At the r2SCAN+rVV10 level, Ta₄AlC₃(0001)/AuSn(101̄0) shows a work of separation of 3.15 J/m², a shortest nearest-neighbor distance across the interface of 2.81 Å and a contact potential difference of 0.550 eV.